compound & space group & case & functional & remark & isotropic component of the tin-119 hyperfine tensor [MHz] & anisotropic ¹¹⁹Sn hyperfine coupling constant b (A∥ = a + 2b) [MHz] \\
\hline
rutile SnO$_2$ & P4$_2$/mnm & chromium on the tin site (CrSn), charge +2, spin 1, about C2v symmetry, nucleus: Sn with 6 O at 2.02 to 2.24 Å, 3.58 Å from the atom with the most spin, mean of 2 alike & r²SCAN on HSE06 geometries & the isotropic part lacks core polarization & -27.5 & -0.88 \\